Calculated properties

rev-vdW-DF2 gives CH3CH2OH adsorbed on Ir(111) precovered with 1.9 (EtCp) per nm² (1.61 nm² cell) (remark: this method missed its lab check on clean surfaces) a binding energy to the surface (negative if bound) of -0.68 eV.
HSE06-D3//r2SCAN+rVV10 gives GaMe3 adsorbed on GaN(0001), with three F for every four top Ga atoms (molecularly adsorbed at 0.95 per nm²) (remark: not checked against measurements; the slab has an unscreened polarization field; at best metastable, as a reacted form is lower in r2SCAN+rVV10; a bond of the surface opens) a ΔE_ads (negative means binding) of -2.34 eV.
RPBE//rev-vdW-DF2 gives Cu(hfac)(vtms) adsorbed on Al-terminated θ-CuAl2(001) precovered with 1.6 CH3CH(CH2)CH3 per nm² (1.83 nm² cell, hfac: hexafluoroacetylacetonate, vtms: vinyltrimethylsilane, SiC5H12) (remark: the same calculation in rev-vdW-DF2 missed its lab check on clean surfaces; the layer has a lower arrangement that the search missed) a binding energy to the surface (negative if bound) of -1.03 eV.
vdW-DF2 gives CHF₃ on θ-TaN(0001) with a full NH layer in place of the next N layer (molecularly adsorbed at 1.12 per nm²) (remark: not checked against measurements; an idealized termination) a ΔE_ads (negative means binding) of -0.23 eV.
rev-vdW-DF2//r2SCAN+rVV10 predicts that MeOH adsorbed on Si(100)-(2×1), with one Br on each dimer atom (molecularly adsorbed at 0.85 per nm²) (remark: not checked against measurements) has a ΔE_ads (negative means binding) of -0.22 eV.
r2SCAN+rVV10//rev-vdW-DF2 gives Ru(Me-amd)2(CO)2 adsorbed on Ru(0001) precovered with 10.1 H per nm² (1.59 nm² cell, Me-amd: N,N'-dimethylacetamidinate) (remark: the same calculation in rev-vdW-DF2 missed its lab check on clean surfaces; the search may have missed a lower arrangement of the layer) a binding energy to the surface (negative if bound) of -4.39 eV and a change in adsorption energy relative to the clean surface (positive = weaker binding) of 1.14 eV.
optB88-vdW//rev-vdW-DF2 gives RhCl(PF₃)₂ adsorbed on Al-precovered Rh(111) with 11.4 Al atoms per nm² (supercell area of 1.57 nm²) (remark: the same calculation in rev-vdW-DF2 missed its lab check on clean surfaces; the surface itself rearranges; the layer rearranges into a lower form than its reference; an adsorbed state may be short-lived; it may split as it lands; the search may have missed a lower arrangement of the layer) a binding energy to the surface (negative if bound) of -4.61 eV.
r2SCAN+rVV10//rev-vdW-DF2 gives RuH₂(PF₃)₄* on Al/Ru-terminated RuAl(110) (remark: the same calculation in rev-vdW-DF2 missed its lab check; a pose with a barely broken bond is lower; some starts fell apart, so it may be short-lived; the slab's lower magnetic state isn't used) a binding energy to the surface (negative if bound) of -1.47 eV and a formation energy ΔE_f with respect to solid ruthenium and gaseous HF, PH₃ and H₂ of -10.24 eV.
vdW-DF2 predicts that ethyl mercaptan (C2H5SH) on a bare (100)-oriented ZrN substrate (molecularly adsorbed at 0.73 per nm²) (remark: the same calculation in r2SCAN+rVV10 missed its lab check) has a ΔE_ads (negative means binding) of -0.76 eV.
r2SCAN+rVV10//rev-vdW-DF2 predicts that C₂H₅-precovered Mo(110) (3.6 C₂H₅ per nm²) with adsorbed MoBr₄ (supercell area of 1.12 nm²) (remark: the same calculation in rev-vdW-DF2 missed its lab check on clean surfaces; an adsorbed state may be short-lived) has a binding energy to the surface (negative if bound) of -5.12 eV.
rev-vdW-DF2//r2SCAN+rVV10 predicts that acetylacetone (enol) adsorbed on bare amorphous Al2O3 (molecularly adsorbed at 0.90 per nm²) (remark: not checked against measurements; one small patch, and a learned potential made the glass; at best metastable, as a reacted form is lower in r2SCAN+rVV10) has a ΔE_ads (negative means binding) of -1.88 eV.
r2SCAN+rVV10//rev-vdW-DF2 predicts that TaF₅ adsorbed on the CH₃-precovered Si-terminated TaSi₂(101̄2) surface (6.5 CH₃/nm²) (supercell area of 1.53 nm²) (remark: the same calculation in rev-vdW-DF2 missed its lab check on clean surfaces; the surface itself rearranges) has a binding energy to the surface (negative if bound) of -0.66 eV.